Calculated properties

Within PET-MAD-S 1.6 (machine-learned potential), Ag₂CuIn intermetallic (P3m1) (+1.5% biaxial strain in the (0001) plane, other dimensions held) is found to have an energy relative to the unstrained structure of 3.757 meV atom⁻¹ and an average in-plane stress (σ_xx + σ_yy)/2 (tensile > 0) of 2.201 GPa.

ordered In₀.₇₅Ga₀.₂₅Te₀.₈₇₅S₀.₁₂₅ (Amm2) (+2% uniaxial strain along [100]) was studied in PBE, where its energy relative to the unstrained structure equals 1.911 meV atom⁻¹ and its axial stress under uniaxial loading (tensile positive) equals 0.988 GPa.

Within PET-MAD-S 1.6 (machine-learned potential), MgIn2HfO6 (P-3m1) (+2.25% uniaxial strain along [11-20], other dimensions held) is found to have an energy relative to the unstrained structure of 4.380 meV atom⁻¹ and an axial stress under uniaxial loading (tensile positive) of 4.804 GPa.

Within PET-OMat-S (machine-learned potential), ordered Zn₀.₅Cd₀.₅Ge₀.₅Si₀.₅O₃ (R3) (+1% uniaxial strain along [0001]) is found to have an energy relative to the unstrained structure of 0.288 meV atom⁻¹ and an axial stress under uniaxial loading (tensile positive) of 0.722 GPa.

Within PET-OMat-S+D3(BJ) (machine-learned potential), orthorhombic SZO (Pnma) (-1.5% uniaxial strain along [010]) is found to have an energy relative to the unstrained structure of 2.253 meV atom⁻¹ and an axial stress under uniaxial loading (tensile positive) of -3.522 GPa.

A sheet of ZrTiS2Se2 (+0.5% uniaxial strain in its plane, at right angles to a shortest lattice vector) was studied in PET-OMat-S+D3(BJ) (machine-learned potential), where its energy relative to the unstrained structure equals 0.199 meV atom⁻¹ and its uniaxial membrane stress (negative in compression) equals 0.341 N/m.

Within MACE-MPA-0 (machine-learned potential), iron cobalt tungsten oxide (FeCoW₂O₈) (P2) (+2% biaxial strain in the (001) plane) is found to have an energy relative to the unstrained structure of 5.574 meV atom⁻¹ and an average in-plane stress (σ_xx + σ_yy)/2 (tensile > 0) of 3.627 GPa.

Within Stillinger-Weber (force field), wurtzite cadmium telluride (+2% biaxial strain in the (0001) plane) is found to have an energy relative to the unstrained structure of 4.780 meV atom⁻¹ and an average in-plane stress (σ_xx + σ_yy)/2 (tensile > 0) of 1.091 GPa.

Within PBE, lead bismuth tantalum oxide (Pb₂BiTaO₆) (R-3) (-1% uniaxial strain along [11-20]) is found to have an energy relative to the unstrained structure of 0.526 meV atom⁻¹ and an axial stress under uniaxial loading (tensile positive) of -0.985 GPa.

Within SevenNet-0 (machine-learned potential), Fe₅Pt₃Ni₂ intermetallic (P4/mmm) (-1.5% biaxial strain in the (100) plane) is found to have an energy relative to the unstrained structure of 4.842 meV atom⁻¹ and an average in-plane stress (σ_xx + σ_yy)/2 (tensile > 0) of -3.899 GPa.

HfWO5 (Pmn21) (-0.5% uniaxial strain along [001]) was studied in PET-OMAD-S (machine-learned potential), where its energy relative to the unstrained structure equals 0.231 meV atom⁻¹ and its axial stress under uniaxial loading (tensile positive) equals -0.996 GPa.

Within PBE+D3(BJ), β-gallium(II) sulfide (P6₃/mmc) (-1.5% biaxial strain in the (0001) plane) is found to have an energy relative to the unstrained structure of 4.226 meV atom⁻¹ and an average in-plane stress (σ_xx + σ_yy)/2 (tensile > 0) of -2.150 GPa.

Ga₂GeMgN₄ (I-4) (-1.5% biaxial strain in the (110) plane) was studied in PBEsol, where its energy relative to the unstrained structure equals 6.160 meV atom⁻¹ and its average in-plane stress (σ_xx + σ_yy)/2 (tensile > 0) equals -5.761 GPa.

Within vdW-DF-cx+U, MgZnO2 (Cmmm) (-1.6% biaxial strain in the (001) plane) is found to have an energy relative to the unstrained structure of 2.555 meV atom⁻¹ and an average in-plane stress (σ_xx + σ_yy)/2 (tensile > 0) of -1.857 GPa.

Within HSE06, rutile TiO2 (P42/mnm) (+1.5% uniaxial strain along [001]) (remark: doubtful: it includes the strain energy of another functional's geometry) is found to have an energy relative to the unstrained structure of 2.057 meV atom⁻¹.

Within rigid-ion Morse (force field), BaO₆SnSrTi (F-43m) (-1.5% biaxial strain in the (001) plane) is found to have an energy relative to the unstrained structure of 5.048 meV atom⁻¹ and an average in-plane stress (σ_xx + σ_yy)/2 (tensile > 0) of -4.250 GPa.

Within GFN1-xTB (tight binding), SiGe15 (P3m1) (+2% biaxial strain in the (0001) plane) is found to have an energy relative to the unstrained structure of 8.106 meV atom⁻¹ and an average in-plane stress (σ_xx + σ_yy)/2 (tensile > 0) of 2.574 GPa.

lanthanum bismuth aluminum oxide (LaBiAl₂O₆) (R32) (+1.5% biaxial strain in the (0001) plane) was studied in PBE, where its energy relative to the unstrained structure equals 5.894 meV atom⁻¹ and its average in-plane stress (σ_xx + σ_yy)/2 (tensile > 0) equals 5.873 GPa.

Co₂PdNi intermetallic (R-3m) (-1% biaxial strain in the (0001) plane) was studied in MACE-MPA-0 (machine-learned potential), where its energy relative to the unstrained structure equals 3.110 meV atom⁻¹ and its average in-plane stress (σ_xx + σ_yy)/2 (tensile > 0) equals -4.162 GPa.

Within revPBE, lithium hafnium molybdenum oxide (Li₂HfMoO₆) (R3) (-1.6% biaxial strain in the (0001) plane) is found to have an energy relative to the unstrained structure of 5.127 meV atom⁻¹ and an average in-plane stress (σ_xx + σ_yy)/2 (tensile > 0) of -4.425 GPa.

Within PBEsol, GeSb₂SeTe₃ (R3m) (+1.2% uniaxial strain along [0001]) is found to have an energy relative to the unstrained structure of 0.460 meV atom⁻¹ and an axial stress under uniaxial loading (tensile positive) of 0.496 GPa.

A 2D slab of NbS₂Te₂Zr (+2.4% biaxial strain in its plane) was studied in MACE-MPA-0 (machine-learned potential), where its energy relative to the unstrained structure equals 8.221 meV atom⁻¹ and its mean normal membrane stress (tension positive) equals 1.323 N/m.

TiFe₃Co₂ intermetallic (Cmmm) (-1% biaxial strain in the (010) plane) was studied in EAM (force field), where its energy relative to the unstrained structure equals 2.470 meV atom⁻¹ and its average in-plane stress (σ_xx + σ_yy)/2 (tensile > 0) equals -3.339 GPa.

Within PBEsol, ordered Hf₀.₅Ti₀.₅O₂ (C2/m) (+3% uniaxial strain along [010], other dimensions held) (remark: doubtful) is found to have an energy relative to the unstrained structure of 10.11 meV atom⁻¹.

Within SevenNet-l3i5+D3(BJ) (machine-learned potential), ordered Ba₀.₅Sr₀.₅TiO₃ (Fm-3m) (+1.12% shear strain between [001] and [110]) is found to have an energy relative to the unstrained structure of 0.528 meV atom⁻¹ and a τ of 1.213 GPa.

Within PET-OMAD-S (machine-learned potential), CoCuAl₂ intermetallic (Cmme) (-1.5% biaxial strain in the (001) plane) is found to have an energy relative to the unstrained structure of 6.423 meV atom⁻¹ and an average in-plane stress (σ_xx + σ_yy)/2 (tensile > 0) of -5.739 GPa.

GeSe₃Sn₂ (P-3m1) (+4.5% shear strain between [11-20] and [0001]) was studied in PET-MAD-S 1.6 (machine-learned potential), where its energy relative to the unstrained structure equals 7.232 meV atom⁻¹ and its τ equals 1.988 GPa.

ordered Ba₀.₅Sr₀.₅MnO₃ (P-6m2) (+1.2% uniaxial strain along [1-100]) was studied in MACE-MPA-0 (machine-learned potential) (remark: not the ground state), where its energy relative to the unstrained structure equals 0.795 meV atom⁻¹ and its axial stress under uniaxial loading (tensile positive) equals 1.521 GPa.

W2Mo2S7Se (Pm) (-1% biaxial strain in the (001) plane) was studied in MACE-MPA-0+D3(BJ) (machine-learned potential), where its energy relative to the unstrained structure equals 3.817 meV atom⁻¹ and its average in-plane stress (σ_xx + σ_yy)/2 (tensile > 0) equals -3.455 GPa.

ordered Sn₀.₅Si₀.₅O₂ (F222) (-2% biaxial strain in the (001) plane) was studied in rigid-ion Morse (force field), where its energy relative to the unstrained structure equals 3.255 meV atom⁻¹ and its average in-plane stress (σ_xx + σ_yy)/2 (tensile > 0) equals -1.438 GPa.

manganese dioxide (P4₂nm) (-1% biaxial strain in the (001) plane) was studied in SevenNet-l3i5 (machine-learned potential), where its energy relative to the unstrained structure equals 1.634 meV atom⁻¹ and its average in-plane stress (σ_xx + σ_yy)/2 (tensile > 0) equals -2.779 GPa.

ordered CuIn₀.₅Ga₀.₅O₂ (P-3m1) (+2.4% uniaxial strain along [1-100]) was studied in MACE-MPA-0 (machine-learned potential), where its energy relative to the unstrained structure equals 2.893 meV atom⁻¹ and its axial stress under uniaxial loading (tensile positive) equals 2.921 GPa.